First-principles data

r2SCAN with HSE06 band edges gives GaAl3As4 in P-43m a p type limit above valence band of -0.38 eV and a n type limit below conduction band of -0.44 eV.
r2SCAN+rVV10 predicts that a disordered solid solution of MoxCr1−xTe2 (x = 0.75) in P63/mmc, hexagonal has a formation energy of -0.25 eV per atom.
r2SCAN meta-GGA predicts that a (11-20)-oriented surface of Ba2LaRuO6 (barium lanthanum ruthenium oxide) in R-3, rhombohedral (top layer a half layer of O, then O) has an outer atoms move out from slab middle (O) of -0.49 Å.
r2SCAN with HSE06 band edges predicts that bromine on the selenium site in ZnRh2Se4 (zinc rhodium selenide) in Fd-3m, cubic (in the growth limit that most favours this defect) (remark: further charges may be stable) has a formation energy with Fermi level in mid gap of 0.74 eV.
r2SCAN meta-GGA predicts that a (101)-oriented surface of tetragonal scheelite BiVO4 (top layer Bi, then O) has a surface energy of 0.44 J/m².
r2SCAN meta-GGA gives a (110)-oriented surface of Ag2MgInF7 weberite (top layer a half layer of F, then F and 2 F, from the bulk band edges) an ionization energy of 6.86 eV.
HSE06 hybrid DFT gives Cl on O's site in Bi(HSeO3)(SeO3) in Cc (site 4a at 0.24 0.23 0.13) a transition level above valence band (+1/0) of 2.42 eV, a transition level below conduction band (+1/0) of 2.45 eV, a transition level above valence band (0/-1) of 2.59 eV and a transition level below conduction band (0/-1) of 2.29 eV.
r2SCAN with HSE06 band edges gives Ca on Rb's site in RbH2PO3 in P21/c (site 4e at 0.05 0.02 0.23) a zero phonon line (hole capture at charge -1) of 5.62 eV, a relaxation energy (hole capture at charge -1) of 2.75 eV, an emission peak if radiative (hole capture at charge -1) of 2.87 eV and an emission width at 300 K (hole capture at charge -1) of 1.00 eV.
r2SCAN+U gives Bi2CoMnO6 (bismuth cobalt manganese oxide) in C2/c, monoclinic a nearest neighbours (Mn–O) of 1.90 Å, a nearest neighbours (Co–O) of 2.08 Å and a nearest neighbours (Bi–O) of 2.23 Å.
HSE06 hybrid DFT predicts that a (100)-oriented surface of barite (BaSO4) (top layer O (out of 3 O), then S, 2 O (out of 3 O), BaO, BaO and 3 O, from the bulk band edges) has an ionization energy of 9.56 eV.
r2SCAN with HSE06 band edges gives P on Si's site in Y3CuSiS7 in P63 (remark: further charges may be stable) a transition level above valence band (+1/-1) of 2.24 eV, a transition level below conduction band (+1/-1) of 0.51 eV, a transition level above valence band (-1/-3) of 2.64 eV and a transition level below conduction band (-1/-3) of 0.11 eV.
r2SCAN with HSE06 band edges predicts that phosphorus on the silicon site in pyrope (Mg3Al2Si3O12) has a unpaired electrons (charge +1) of 0.00, a unpaired electrons (charge 0) of 1 and a unpaired electrons (charge -1) of 0.00.